compound  symmetry  system  theory  remark  result  experiment
intermetallic TiTa2Ru4Al(11-20) slab  R-3m  d_slab = 8.7 Å  DFT-r2SCAN  -  WF 4.6 eV  -
MgCu2SiSe4  Pmn21  B substituting for Si, 1 in 4  DFT-PBEsol  -  substitution energy E_sub 1.2 eV  -
Na2AcYSe4  P2/m  -  DFT (LDA)  -  calculated largest gap near EF 1.936 eV; calculated HOMO-LUMO gap 1.936 eV  -
ordered MgSe0.5Te0.5  P3m1  -  r²SCAN+SOC  doubtful: it includes the strain energy of another functional's geometry  E_form -1.2 eV atom⁻¹  -
H2I3  Fdd2  Te_I center (site 1 of 2), sublattice concentration 1/18  PBEsol+D3(BJ)  doubtful  electronic density of states near the Fermi level (within about 0.4 eV) 0.247 states/eV per atom  -
intermetallic BaLa4(101) slab  I4/mmm  d_slab = 7.3 Å  r²SCAN+SOC  -  electronic density of states near the Fermi level (within about 0.2 eV) 1.686 states/eV per atom  -
Ca2Pd6Sb  C2/m  -  DFT-r2SCAN  -  E_form -0.6 eV atom⁻¹  -
Pb2Sn4S3Se3(10-10) slab  P-3m1  d_slab = 7.2 Å  DFT (LDA)  -  electron affinity (EA) 4.6 eV  -
Hf2WSi2  P4/mbm  -  SevenNet-l3i5 (machine-learned potential)  -  G_VRH 71.20 GPa; VRH Young's modulus 187.3 GPa; stiffness matrix element C11 293.7 GPa; stiffness matrix element C12 156.2 GPa; stiffness matrix element C13 132.2 GPa; stiffness matrix element C33 171.6 GPa  -
intermetallic Sr5Pd2Sn  Fmmm  neutral Sn_Pd center, 32-atom supercell, elemental reference states  DFT-PBEsol  -  E_f -0.2 eV  -
barium rhodium germanide (BaRh2Ge2)  I4/mmm  -  HSE12s  -  electronic density of states near the Fermi level (within about 0.4 eV) 0.230 states/eV per atom  -
GdV2O4  I41/amd  Ta substituting for Gd, 1 in 4  DFT-HSE06  not the ground state  electronic density of states near the Fermi level (within about 0.4 eV) 0.137 states/eV per atom; degree of spin polarisation around EF 100 %; net μ_spin per cell 43 μ_B; maximum local spin moment 6.932 μ_B  -
Cu2FeGe3  Cmmm  -  DFT-PBEsol  -  electronic density of states near the Fermi level (within about 0.4 eV) 0.591 states/eV per atom; degree of spin polarisation around EF -2.72 %; maximum local spin moment 0.377 μ_B  -
intermetallic Mg10LaPd2  P-1  neutral H_i center, 26-atom supercell, elemental reference states  GAM  doubtful: it includes the strain energy of another functional's geometry  E_f 0.2 eV  -
TiAu2Al  P4/mmm  -  PBEsol+SOC  -  electronic density of states near the Fermi level (within about 0.2 eV) 0.617 states/eV per atom; maximum local spin moment 0.659 μ_B; maximum absolute local orbital moment 0.013 μ_B  -
ordered InAs0.4Sb0.6(010) slab  Imm2  d_slab = 11.2 Å  PBEsol+D3  -  calculated minimum direct energy gap 0.435 eV  bulk InAs0.4Sb0.6 (alloy, F-43m): optical gap 0.1 eV (298 K, approximate composition of gap minimum; may be raised by Moss-Burstein shift, optical absorption)
intermetallic SrCa2Cu9  C2/m  -  DFT-PBEsol  -  electronic density of states near the Fermi level (within about 0.4 eV) 0.438 states/eV per atom  -
intermetallic Au3GaSn(010) slab  P2_1/m  d_slab = 8.4 Å  GAM  -  calculated energy gap 0.0 eV  -
rubidium lithium aluminum hydride (Rb2LiAlH6)  Fm-3m  Cs_Rb center, sublattice concentration 1/8  DFT-r2SCAN  -  a-axis lattice constant 8.134 Å; average distance from the dopant site to its 12 nearest neighbors 2.959 Å; lattice volume change on a per-atom basis 2.472 %  -
ordered Zr0.6Ti0.4N  I4/mmm  -  DFT-r2SCAN  -  electronic density of states near the Fermi level (within about 0.4 eV) 0.405 states/eV per atom  -
IrPd3Ge2Si2  Pm  Sn_Ge center (site 1 of 2), sublattice concentration 1/8  DFT-r2SCAN  -  substitution energy E_sub 0.3 eV  -
intermetallic V6MnIn  Pm-3  neutral antisite vanadium on the In sublattice, 32-atom supercell, elemental reference states  PET-OMat-S (machine-learned potential)  -  E_f -1.1 eV  -
Sc3GeS2(11-20) slab  P-3m1  d_slab = 3.7 Å  r²SCAN+SOC  -  WF 3.6 eV  -
Cd5SeS2Te2  Cm  -  DFT (LDA)  doubtful: it includes the strain energy of another functional's geometry  ΔH_mix relative to Cd5S3Te2 (Imm2) and Cd5Se3Te2 (Imm2) 1.744 meV/atom  -